DFT results

Task: estimate the PBEsol, with HSE06's band energies result for orthorhombic Cs$_3$InBi$_2$ (No. 72).
Answer: hole momentum relaxation time 7 fs, thermopower magnitude at a hole density of 10¹⁸ cm⁻³ from the same model 600 μV/K, hole DOS effective mass from the HSE06 band structure 2.90 m₀ and hole mobility weighted by the density-of-states effective mass to the power 3/2 49 cm²/(V s)